cubic ordered ZnSe0.25S0.75 (space group P-43m), Mo interstitial defect, ordered alloy by HSE -> nearest-neighbour distance dNN of Mo (neighbour: S), charge +3 2.58 angstrom, nearest-neighbour distance dNN of Mo (neighbour: S), charge +2 2.61 angstrom, nearest-neighbour distance dNN of Mo (neighbour: Zn), charge +1 2.62 angstrom, nearest-neighbour distance dNN of Mo (neighbour: Zn), charge 0 2.57 angstrom